Computed values

- Cd3SSe2 [P-3m1]: GGA-PBE (remark: doubtful) density of states within about 0.2 eV of the Fermi energy 0.128 states/eV per atom
- Mg₂SnGeO₆ [R3]: SevenNet-0 (machine-learned potential) (remark: without LO-TO splitting) top zone-centre optical mode 628 cm-1
- NaSb₂NbO₆ [P4mm], 2 GPa: rev-vdW-DF2 hole eff. mass (directional harmonic avg.) 1.048 m₀
- ordered Sn₀.₅Ge₀.₂₅Si₀.₂₅ [Pm]: MACE-MPA-0 (machine-learned potential) VRH shear modulus G 19.98 GPa, Young's modulus E in the Hill approximation 53.13 GPa, ν_VRH 0.329, Vickers hardness (empirical model) 3.018 GPa, longitudinal wave speed cL in a polycrystal 3.971 km s⁻¹, polycrystalline shear wave velocity 2.003 km s⁻¹
- Sc₅NiSb₃ [P6₃/mcm]: GGA-PBE formation enthalpy -0.79 eV/atom
- ZrNi₄Pd [F4̄3m]: r²SCAN density of states within about 0.2 eV of the Fermi energy 0.943 states/eV per atom
- 6R-PbI2 [R-3m]: HSE calculated lowest direct bandgap 2.797 eV; vs experiment: PbI2 (P-3m1): band gap 2.6 eV (300 K)
- NbVN₂ [Pmm2]: r²SCAN formation enthalpy -1.31 eV/atom